DFT results

Calculations on H abstraction from CH3CH2OH* forming CH3CHOH* and H* on Rh(111) functionalized with 1.9 acac per nm² (1.57 nm² cell, acac: acetylacetonate) with harmonic transition-state theory on rev-vdW-DF2 (remark: this method missed its lab check on clean surfaces' barriers; any barrier to entering the layer is left out) yield a log10 of the reaction probability per collision from the gas (300 °C, if the layer doesn't block it) of -3.0.

Calculations on the vapor-phase oxidative addition (OA) step RhH(CO)3 + N2H4 → RhH(NH2)2(CO)3 with PW6B95-D3(BJ)//ωB97X-D3(BJ) (remark: the same calculation in ωB97M-V missed its lab check on activation energies; spin-contaminated) yield an activation enthalpy at 298 K (from separated reactants, singlet path) of 215.9 kJ/mol.

Calculations on the reaction Sn* + 4 F* + 4 SiBr4(g) → Sn vacancy + SnBr4(g) + 4 SiFBr3(g) at a top Sn atom (originally bonded to 6 F) on SnF4 (001) (1.65 nm² cell) with ωB97M-V//r²SCAN+rVV10 (remark: r2SCAN+rVV10 missed its lab check on which materials etch) yield an overall reaction energy per atom removed of -0.09 eV.

With r2SCAN, we obtain for H at an interstitial site complexed with an O vacancy defect in monoclinic HfO2 in P2_1/c (on the O site with 4 Hf neighbours at a mean 2.20 Å, net spin 1 μB at charge 0 and 0 μB at charge -1, in a metastable form at charge 0) (remark: one charge is never the lowest (negative U); such values missed their lab check) a relaxation energy (charge 0, from the geometry of charge -1) of 1.57 eV.

With r²SCAN+rVV10, we obtain for the etch step *Al + *NH + HF(g) + HF(g) → *Al-F + *NH-H + HF(g) (HF splitting its H-F bond over Al and NH, with a second HF as the proton's relay) on AlN(10-10) surface with one NH2 on every surface Al atom and one H on every surface N atom (0.93 nm² cell) (remark: other bonds change too) a zero-point correction to the reaction energy (from the separated reactants to the separated products) of 0.15 eV.

Calculations on Hf-site Ti complexed with O-site F in HfSiO4 in I4_1/amd (in its lowest form at each charge) with HSE06 (remark: the supercell may bias an open shell's anisotropy; not checked against measurements) yield a slope of the formation energy with tensile biaxial strain in the (001) plane (charge 0) of 26 meV/%, a slope of the formation energy with tensile strain under uniaxial stress along [100] (charge 0, minimum over orientations) of -26 meV/% and a slope of the formation energy with tensile strain under uniaxial stress along [100] (charge 0, maximum over orientations) of 51 meV/%.

With r2SCAN, we obtain for migration of the Sn interstitial in Ta4N3 in I4/mmm (vacancy-ordered rock-salt structure) (remark: not checked against measurements; the ideal crystal is unstable in this method; a lower path may be missing) a migration barrier (within the (001) plane) of 3.74 eV, a upper bound on the migration barrier (in all three dimensions) of 5.19 eV and a solution energy at the highest saddle (against bulk Sn) of 12.44 eV.

Calculations on Re on Ti's site in amorphous Ti38B25N37 (mean over sites) with RPBE on r²SCAN geometries (remark: not checked against measurements; a learned potential made the glass; the electronic state varies in some hops; sites were chosen for an easy hop of the host's atom) yield a barrier to hop into a neighbouring Ti vacancy of 2.13 eV and an activation energy of the vacancy hop relative to Ti's own (barrier difference less binding) of 1.09 eV.

With rev-vdW-DF2, we obtain for the reaction SiH3N(CH3)2* → N(CH3)2* + SiH3* on Ni/Si-terminated NiSi(111) precovered with 1.9 (EtCp) per nm² (1.54 nm² cell) a N-Si distance in the transition state (breaking bond) of 1.98 Å, a magnitude of the transition state's imaginary frequency (rigid slab) of 226 cm-1, a net Bader charge on the adsorbate in the transition state of -0.32 e and a zero-point correction to the forward barrier of -0.03 eV.

Calculations on a Si dangling bond (backed by three Si) near the interface of HfSiO4 on Si(001) (0.6 Å into the Si from interface 1, the upper (001) face of Si against HfSiO4, total charge 0, reaction: Si• + H2S → Si-SH + H) with HSE06 (remark: one path at one site in one model; the released atom ends up bonded, not free; an end point may not be fully relaxed; the path dips below its start; not checked against measurements) yield a reaction energy (final less initial state) of 0.29 eV.

Calculations on Zn on Ge's site in Ge4Se3S in P-1 (an ordered alloy, on the 2i site with 1 S + 2 Se neighbours at a mean 2.53 Å, with the pure elements as reservoirs) with r²SCAN+rVV10 with HSE06 band edges (remark: not checked against measurements) yield a formation energy with Fermi level in mid gap of -0.43 eV and a most stable charge with Fermi level in mid gap of 0.00 e.

Calculations on As at an interstitial site in 3C-GaP (charge -1, no free-carrier scattering) with HSE06 (partly with r²SCAN force constants) + T-matrix and Boltzmann transport (remark: the same calculation in r2SCAN missed its lab check on dopants that give free carriers; the defect's scattering is probably a little low; from a small supercell, whose images affect the defect strongly) yield a lattice thermal conductivity at 300 K (1e17 defects/cm³) of 111 W/(m K), a lattice thermal conductivity at 300 K (1e18 defects/cm³) of 93.7 W/(m K), a lattice thermal conductivity at 300 K (1e19 defects/cm³) of 56.2 W/(m K) and a lattice thermal conductivity at 300 K (1e20 defects/cm³) of 25.1 W/(m K).